MACE-MPA-0 (machine-learned potential) gives MgCdZn2Se2S2 (Cm) a bulk modulus of 53 GPa.